First-principles data

| Compound | Space group | System | Theory | Result |
|---|---|---|---|---|
| 6H-barium ruthenate | - | - | DFT-PBEsol | density of states within about 0.4 eV of the Fermi level 0.650 states/eV per atom |
| Ag7In3 | C2/m | (100) surface, 7.3 Å film | PET-OMat-S (machine-learned potential) | surface energy 0.64 J/m² |
| Zr2ZnSi | C2 | Nb substituting for Zr (next to 3 Si and 4 Zn), 1 in 14 | PET-OMat-S (machine-learned potential) | substitution energy 0.61 eV |
| MoNi$_{2}$(001) | Cmcm, orthorhombic | 8.3 Å film | DFT-r2SCAN | mean distance to the nearest neighbour 2.512 Å; distance between the film's outermost nuclei 6.208 Å; shortest distance between two atoms 2.506 Å |